First-principles data

| formula | symmetry | case | theory | remark | average volume per atom [A^3/atom] |
|---|---|---|---|---|---|
| Pt2CuIn | Fm-3m | - | DFT (PBEsol) | - | 15.3 |
| orthorhombic HfTa2W3 | No. 38 | - | PET-MAD-S 1.6 (machine-learned potential) | - | 17.3 |
| tetragonal Cd3Pt2Au | No. 123 | - | PET-OMat-S (machine-learned potential) | - | 18.2 |
| tetragonal BeCdGe2Bi4 | No. 82 | - | DFT (PBEsol) | - | 30.8 |
| tetragonal Hf2ZrNbN4 | No. 99 | - | hybrid DFT (HSE06) | - | 11.4 |
| Mn3Fe5 | R32 | - | PET-OMat-S (machine-learned potential) | - | 11.3 |
| Ba2Ca3Bi2O2 | P-4m2 | - | hybrid DFT (HSE06) | - | 28.6 |
| tetragonal RuNiGe | No. 129 | - | AM05 | - | 12.8 |
| Ga3AlP4 | R3m | - | DFT (PBEsol) | - | 20.2 |
| Mn3W3Si2 | R32 | - | DFT (r2SCAN) | - | 12.8 |
| monoclinic In3Se2S2 | No. 12 | -4.5% isotropic strain within the (001) plane | DFT (r2SCAN) | - | 22.7 |
| Pb3Hg3S4Se2 | P3m1 | - | PET-OMAD-S+D3(BJ) (machine-learned potential) | - | 29.8 |
| tetragonal Sc6CoNi3Zn2 | No. 107 | - | DFT (r2SCAN) | doubtful: the cells may be in different spin or electronic states, so their differences needn't come from the stated change | 16.4 |
| trigonal ordered GaTe0.125Se0.875 | No. 156 | -0.75% [11-20] uniaxial strain | rVV10 | - | 26.3 |
| hexagonal KAuBr2 | No. 194 | - | DFT (r2SCAN) | - | 44.3 |
| monoclinic NbAl5 | No. 8 | - | DFT (PBEsol) | - | 16.2 |